DFT results

According to harmonic transition-state theory on RPBE//rev-vdW-DF2, the reaction CH3C(O)CHC(CH2)O* → CH2C(O)CHC(CH2)O* + H* on Ru(10-11) has a base-10 logarithm of the forward reaction rate constant in s⁻¹ at 200 °C of 9.2, a base-10 logarithm of the forward reaction rate constant in s⁻¹ at 300 °C of 9.8, a base-10 logarithm of the forward reaction rate constant in s⁻¹ at 400 °C of 10.3 and a common logarithm of the rate constant of the back reaction in s⁻¹ per site, at 300 °C and unit coverages of 6.8. According to harmonic transition-state theory on RPBE//rev-vdW-DF2, the bond-breaking step that turns adsorbed Al(CH$_2$CHCH$_2$)Cl$_2$ into adsorbed Al(CH$_2$CHCH$_2$)Cl plus chlorine adatom on Al/Co-terminated CoAl(110) has a base-10 logarithm of the forward reaction rate constant in s⁻¹ at 200 °C of 10.4, a base-10 logarithm of the forward reaction rate constant in s⁻¹ at 300 °C of 10.7, a base-10 logarithm of the forward reaction rate constant in s⁻¹ at 400 °C of 11.0, a common logarithm of the rate constant of the back reaction in s⁻¹ per site, at 300 °C and unit coverages of 10.3 and a base-10 logarithm of the reactive sticking coefficient at 300 °C of 0.0. At the harmonic transition-state theory on optB88-vdW//rev-vdW-DF2 level, SiF$_3$* → SiF$_2$* + F* on the Si-terminated Mo$_5$Si$_3$(110) surface (remark: the same calculation in rev-vdW-DF2 missed its lab check on barriers) shows a base-10 logarithm of the forward reaction rate constant in s⁻¹ at 200 °C of 6.3, a base-10 logarithm of the forward reaction rate constant in s⁻¹ at 300 °C of 7.5, a base-10 logarithm of the forward reaction rate constant in s⁻¹ at 400 °C of 8.3 and a common logarithm of the rate constant of the back reaction in s⁻¹ per site, at 300 °C and unit coverages of 9.2. According to harmonic transition-state theory on r²SCAN+rVV10//rev-vdW-DF2, HCO* dissociation to CH* + O* on O/Mo(110) with an initial coverage of 10.7 O atoms/nm² (slab cell with a surface area of 1.12 nm²) (remark: the same calculation in rev-vdW-DF2 missed its lab check on clean surfaces' barriers; the layer has a lower arrangement that the search missed; the barrier may be far too high, as the path may not begin at the reactant's lowest pose) has a base-10 logarithm of the forward reaction rate constant in s⁻¹ at 200 °C of -2.0, a base-10 logarithm of the forward reaction rate constant in s⁻¹ at 300 °C of 0.6, a base-10 logarithm of the forward reaction rate constant in s⁻¹ at 400 °C of 2.4 and a common logarithm of the rate constant of the back reaction in s⁻¹ per site, at 300 °C and unit coverages of -11.9. According to harmonic transition-state theory on r²SCAN+rVV10//rev-vdW-DF2, *Ta(NH$_3$)F$_4$ → *Ta(NH$_2$)(HF)F$_3$ on ε-TaN(10$\bar{1}$1) (N-terminated) (remark: the same calculation in rev-vdW-DF2 missed its lab check on barriers; only an estimate, as no saddle converged) has a base-10 logarithm of the forward reaction rate constant in s⁻¹ at 200 °C of -10.8, a base-10 logarithm of the forward reaction rate constant in s⁻¹ at 300 °C of -6.5, a base-10 logarithm of the forward reaction rate constant in s⁻¹ at 400 °C of -3.4 and a log₁₀ of the backward rate constant k$_b$ (s⁻¹) at 300 °C of 1.4. According to harmonic transition-state theory on RPBE//rev-vdW-DF2, the fragmentation of adsorbed CCCCC into CCC and C2 adspecies on Al-terminated Al$_3$Ti(110) has a base-10 logarithm of the forward reaction rate constant in s⁻¹ at 200 °C of 2.6, a base-10 logarithm of the forward reaction rate constant in s⁻¹ at 300 °C of 4.5, a base-10 logarithm of the forward reaction rate constant in s⁻¹ at 400 °C of 5.9 and a common logarithm of the rate constant of the back reaction in s⁻¹ per site, at 300 °C and unit coverages of -3.1. According to harmonic transition-state theory on RPBE//rev-vdW-DF2, the NbI(a) → Nb(a) + I(a) dissociation step on the Si-terminated NbSi$_2$(10$\bar{1}$2) facet has a base-10 logarithm of the forward reaction rate constant in s⁻¹ at 200 °C of 2.1, a base-10 logarithm of the forward reaction rate constant in s⁻¹ at 300 °C of 3.9 and a base-10 logarithm of the forward reaction rate constant in s⁻¹ at 400 °C of 5.2. At the harmonic transition-state theory on r²SCAN+rVV10//rev-vdW-DF2 level, the reaction Ir(EtCp)(cod)* → Ir(cyclo[CH2CH2CHCHCH2CHCHCH])(EtCp)* + H* on Al/Ir-terminated IrAl(110) precovered with 4.5 Al per nm² (1.79 nm² cell, cod: 1,5-cyclooctadiene) (remark: the same calculation in rev-vdW-DF2 missed its lab check on clean surfaces' barriers; may be too fast, as any rise to the separated fragments isn't counted) shows a base-10 logarithm of the forward reaction rate constant in s⁻¹ at 200 °C of 5.5, a base-10 logarithm of the forward reaction rate constant in s⁻¹ at 300 °C of 6.9, a base-10 logarithm of the forward reaction rate constant in s⁻¹ at 400 °C of 7.8 and a base-10 logarithm of the reactive sticking coefficient at 300 °C of 0.0. According to harmonic transition-state theory on rev-vdW-DF2, the reaction Si2H6* → 2 SiH3* on Si-terminated C54-TiSi2(111) precovered with 8.8 Si per nm² (slab cell with a surface area of 1.36 nm²) (remark: this method missed its lab check on clean surfaces' barriers) has a base-10 logarithm of the forward reaction rate constant in s⁻¹ at 200 °C of 2.7, a base-10 logarithm of the forward reaction rate constant in s⁻¹ at 300 °C of 4.3, a base-10 logarithm of the forward reaction rate constant in s⁻¹ at 400 °C of 5.5, a common logarithm of the rate constant of the back reaction in s⁻¹ per site, at 300 °C and unit coverages of -3.1 and a base-10 logarithm of the reactive sticking coefficient at 300 °C of -7.9. At the harmonic transition-state theory on RPBE//rev-vdW-DF2 level, the reaction Mo(cyclo[CCHCHCHCHCH])* → Mo* + cyclo[CCHCHCHCHCH]* on Si-terminated hexagonal MoSi2(10-11) (remark: the saddle has no imaginary mode on a rigid slab) shows a base-10 logarithm of the forward reaction rate constant in s⁻¹ at 200 °C of -0.6, a base-10 logarithm of the forward reaction rate constant in s⁻¹ at 300 °C of 1.9, a base-10 logarithm of the forward reaction rate constant in s⁻¹ at 400 °C of 3.7 and a common logarithm of the rate constant of the back reaction in s⁻¹ per site, at 300 °C and unit coverages of 8.9. At the harmonic transition-state theory on r²SCAN+rVV10//rev-vdW-DF2 level, the reaction RuO* → Ru* + O* on Ru/Si-terminated CsCl-type RuSi(110) (remark: the same calculation in rev-vdW-DF2 missed its lab check on barriers) shows a base-10 logarithm of the forward reaction rate constant in s⁻¹ at 200 °C of 7.7, a base-10 logarithm of the forward reaction rate constant in s⁻¹ at 300 °C of 8.5, a base-10 logarithm of the forward reaction rate constant in s⁻¹ at 400 °C of 9.1 and a common logarithm of the rate constant of the back reaction in s⁻¹ per site, at 300 °C and unit coverages of 3.9. At the harmonic transition-state theory on RPBE//rev-vdW-DF2 level, the bond scission of adsorbed CF$_3$C(O)O that gives CF$_2$C(O)O* and F* on rhodium (211) shows a base-10 logarithm of the forward reaction rate constant in s⁻¹ at 200 °C of -3.5, a base-10 logarithm of the forward reaction rate constant in s⁻¹ at 300 °C of -0.5, a base-10 logarithm of the forward reaction rate constant in s⁻¹ at 400 °C of 1.6 and a common logarithm of the rate constant of the back reaction in s⁻¹ per site, at 300 °C and unit coverages of 3.1. According to harmonic transition-state theory on optB88-vdW//rev-vdW-DF2, the reaction SiH2SiH2* → 2 SiH2* on Co/Si-terminated CoSi(100) precovered with 12.8 Si per nm² (slab cell with a surface area of 1.17 nm²) (remark: the same calculation in rev-vdW-DF2 missed its lab check on clean surfaces' barriers; the surface itself rearranges) has a base-10 logarithm of the forward reaction rate constant in s⁻¹ at 200 °C of 0.0, a base-10 logarithm of the forward reaction rate constant in s⁻¹ at 300 °C of 2.3 and a base-10 logarithm of the forward reaction rate constant in s⁻¹ at 400 °C of 3.9. At the harmonic transition-state theory on rev-vdW-DF2 level, CH$_3$O* → HCHO* + H* on the Si-terminated NiSi$_2$(111) surface (remark: this method missed its lab check on barriers; the barrier may be too low, as DFT didn't follow the whole path) shows a base-10 logarithm of the forward reaction rate constant in s⁻¹ at 200 °C of -5.2, a base-10 logarithm of the forward reaction rate constant in s⁻¹ at 300 °C of -2.1, a base-10 logarithm of the forward reaction rate constant in s⁻¹ at 400 °C of 0.1 and a common logarithm of the rate constant of the back reaction in s⁻¹ per site, at 300 °C and unit coverages of 4.3. According to harmonic transition-state theory on rev-vdW-DF2, the reaction CH2C(C)CH2* → CH2CC* + CH2* on Mo/N-terminated β-Mo2N(001) (remark: this method missed its lab check on barriers; the program warned about an electronic state) has a base-10 logarithm of the forward reaction rate constant in s⁻¹ at 200 °C of -2.7, a base-10 logarithm of the forward reaction rate constant in s⁻¹ at 300 °C of 0.2, a base-10 logarithm of the forward reaction rate constant in s⁻¹ at 400 °C of 2.2 and a common logarithm of the rate constant of the back reaction in s⁻¹ per site, at 300 °C and unit coverages of 1.2. At the harmonic transition-state theory on optB88-vdW//rev-vdW-DF2 level, the reaction Ir(MeCp)(cod)* → Ir(cod)* + (MeCp)* on Ir(211) (cod: 1,5-cyclooctadiene) (remark: the same calculation in rev-vdW-DF2 missed its lab check on barriers) shows a base-10 logarithm of the forward reaction rate constant in s⁻¹ at 200 °C of 9.3, a base-10 logarithm of the forward reaction rate constant in s⁻¹ at 300 °C of 9.9, a base-10 logarithm of the forward reaction rate constant in s⁻¹ at 400 °C of 10.4, a common logarithm of the rate constant of the back reaction in s⁻¹ per site, at 300 °C and unit coverages of -4.8 and a base-10 logarithm of the reactive sticking coefficient at 300 °C of 0.0. According to harmonic transition-state theory on optB88-vdW//rev-vdW-DF2, the bond-breaking step that turns adsorbed AlHBr$_2$ into adsorbed AlBr$_2$ plus hydrogen adatom on Al/Sc-terminated Al$_3$Sc(111) (remark: the same calculation in rev-vdW-DF2 missed its lab check on barriers) has a base-10 logarithm of the forward reaction rate constant in s⁻¹ at 200 °C of 10.5, a base-10 logarithm of the forward reaction rate constant in s⁻¹ at 300 °C of 10.8, a base-10 logarithm of the forward reaction rate constant in s⁻¹ at 400 °C of 11.0, a common logarithm of the rate constant of the back reaction in s⁻¹ per site, at 300 °C and unit coverages of 9.1 and a base-10 logarithm of the reactive sticking coefficient at 300 °C of 0.0. At the harmonic transition-state theory on r²SCAN+rVV10//rev-vdW-DF2 level, the reaction SiBr2Cl* → SiBrCl* + Br* on Si-terminated tetragonal WSi2(112) (remark: the same calculation in rev-vdW-DF2 missed its lab check on barriers) shows a base-10 logarithm of the forward reaction rate constant in s⁻¹ at 200 °C of 11.0, a base-10 logarithm of the forward reaction rate constant in s⁻¹ at 300 °C of 11.3, a base-10 logarithm of the forward reaction rate constant in s⁻¹ at 400 °C of 11.4 and a common logarithm of the rate constant of the back reaction in s⁻¹ per site, at 300 °C and unit coverages of 6.4. At the harmonic transition-state theory on RPBE//rev-vdW-DF2 level, Cl loss from SiCl$_3$OC(CH$_3$)(CHC(CH$_3$)(O))* to give SiCl$_2$OC(CH$_3$)(CHC(CH$_3$)(O))* + Cl* on RhSi(011) (MnP-type, Si-terminated, axis convention b < a < c) (remark: a lower, chelated state may have been missed) shows a base-10 logarithm of the forward reaction rate constant in s⁻¹ at 200 °C of 1.5, a base-10 logarithm of the forward reaction rate constant in s⁻¹ at 300 °C of 3.4 and a base-10 logarithm of the forward reaction rate constant in s⁻¹ at 400 °C of 4.7. According to harmonic transition-state theory on optB88-vdW//rev-vdW-DF2, the reaction Al(C2H5)2(Cp)* → Al(C2H5)(Cp)* + C2H5* on Al/Ni-terminated NiAl(110) (remark: the same calculation in rev-vdW-DF2 missed its lab check on barriers) has a base-10 logarithm of the forward reaction rate constant in s⁻¹ at 200 °C of 11.5, a base-10 logarithm of the forward reaction rate constant in s⁻¹ at 300 °C of 11.8, a base-10 logarithm of the forward reaction rate constant in s⁻¹ at 400 °C of 12.0, a common logarithm of the rate constant of the back reaction in s⁻¹ per site, at 300 °C and unit coverages of 9.4 and a base-10 logarithm of the reactive sticking coefficient at 300 °C of 0.0. At the harmonic transition-state theory on r²SCAN+rVV10//rev-vdW-DF2 level, the reaction SiH2SiH2* → 2 SiH2* on Si-terminated CoSi2(111) (remark: the same calculation in rev-vdW-DF2 missed its lab check on barriers; a bond is so stretched that an adsorbate may be little more than its pieces; no saddle was found on the path) shows a base-10 logarithm of the forward reaction rate constant in s⁻¹ at 200 °C of 13.0, a base-10 logarithm of the forward reaction rate constant in s⁻¹ at 300 °C of 13.1 and a base-10 logarithm of the forward reaction rate constant in s⁻¹ at 400 °C of 13.1. According to harmonic transition-state theory on optB88-vdW//rev-vdW-DF2, the reaction Al(acac)* → Al* + acac* on Al-terminated θ-CuAl2(001) precovered with 10.9 O per nm² (1.46 nm² cell, acac: acetylacetonate) (remark: the same calculation in rev-vdW-DF2 missed its lab check on clean surfaces' barriers; the surface itself rearranges; the layer rearranges into a lower form than its reference; the layer has a lower arrangement that the search missed; the saddle has no imaginary mode on a rigid slab; counts from the reactant's rearranged layer; the top may be too high, as its layer is in a higher form than the reactant's; may include a further rebuilding of the surface; the barrier may be too low, as DFT didn't follow the whole path) has a base-10 logarithm of the forward reaction rate constant in s⁻¹ at 200 °C of -9.9, a base-10 logarithm of the forward reaction rate constant in s⁻¹ at 300 °C of -5.9 and a base-10 logarithm of the forward reaction rate constant in s⁻¹ at 400 °C of -3.2. According to harmonic transition-state theory on optB88-vdW//rev-vdW-DF2, the reaction SiH2Cl* → SiHCl* + H* on Si-terminated HfSi(210) (axes b < c < a) (remark: the same calculation in rev-vdW-DF2 missed its lab check on barriers) has a base-10 logarithm of the forward reaction rate constant in s⁻¹ at 200 °C of 9.6, a base-10 logarithm of the forward reaction rate constant in s⁻¹ at 300 °C of 10.2, a base-10 logarithm of the forward reaction rate constant in s⁻¹ at 400 °C of 10.7 and a common logarithm of the rate constant of the back reaction in s⁻¹ per site, at 300 °C and unit coverages of 10.5. At the harmonic transition-state theory on RPBE//rev-vdW-DF2 level, Al(CH3)2Cl* + RuF5* -> Al(CH3)2ClF* + RuF4* on Al-terminated RuAl (100) shows a log₁₀(k$_1$/s⁻¹), forward step, per site with θ = 1 for each adsorbed reactant, T = 200 °C of 7.8, a log₁₀(k$_1$/s⁻¹), forward step, per site with θ = 1 for each adsorbed reactant, T = 300 °C of 8.8, a log₁₀(k$_1$/s⁻¹), forward step, per site with θ = 1 for each adsorbed reactant, T = 400 °C of 9.5 and a common logarithm of the rate constant of the back reaction in s⁻¹ per site, at 300 °C and unit coverages of -12.1. According to harmonic transition-state theory on optB88-vdW//rev-vdW-DF2, the reaction Ti(Cp)* + H* → Ti* + CpH* on N/Ti-terminated TiN(100) (remark: the same calculation in rev-vdW-DF2 missed its lab check on barriers; a lower minimum lies just before the saddle) has a log₁₀(k$_1$/s⁻¹), forward step, per site with θ = 1 for each adsorbed reactant, T = 200 °C of -10.1, a log₁₀(k$_1$/s⁻¹), forward step, per site with θ = 1 for each adsorbed reactant, T = 300 °C of -6.1 and a log₁₀(k$_1$/s⁻¹), forward step, per site with θ = 1 for each adsorbed reactant, T = 400 °C of -3.3. According to harmonic transition-state theory on optB88-vdW//rev-vdW-DF2, C–H bond cleavage in chemisorbed CH, leaving C and H adatoms on Pt(111) (remark: the same calculation in rev-vdW-DF2 missed its lab check on barriers) has a base-10 logarithm of the forward reaction rate constant in s⁻¹ at 200 °C of 0.5, a base-10 logarithm of the forward reaction rate constant in s⁻¹ at 300 °C of 2.8, a base-10 logarithm of the forward reaction rate constant in s⁻¹ at 400 °C of 4.4 and a common logarithm of the rate constant of the back reaction in s⁻¹ per site, at 300 °C and unit coverages of 6.4. According to harmonic transition-state theory on RPBE//rev-vdW-DF2, the bond scission of adsorbed WOCl$_2$ that gives WCl$_2$* and O* on tungsten (110) (remark: no saddle, as the path falls straight to the products) has a base-10 logarithm of the forward reaction rate constant in s⁻¹ at 200 °C of 7.1, a base-10 logarithm of the forward reaction rate constant in s⁻¹ at 300 °C of 8.0, a base-10 logarithm of the forward reaction rate constant in s⁻¹ at 400 °C of 8.6 and a common logarithm of the rate constant of the back reaction in s⁻¹ per site, at 300 °C and unit coverages of 2.2. At the harmonic transition-state theory on r²SCAN+rVV10//rev-vdW-DF2 level, the reaction CHCHO* → HCO* + CH* on Cu(111) (remark: the same calculation in rev-vdW-DF2 missed its lab check on barriers) shows a base-10 logarithm of the forward reaction rate constant in s⁻¹ at 200 °C of -6.6, a base-10 logarithm of the forward reaction rate constant in s⁻¹ at 300 °C of -3.2, a base-10 logarithm of the forward reaction rate constant in s⁻¹ at 400 °C of -0.8 and a common logarithm of the rate constant of the back reaction in s⁻¹ per site, at 300 °C and unit coverages of 11.3.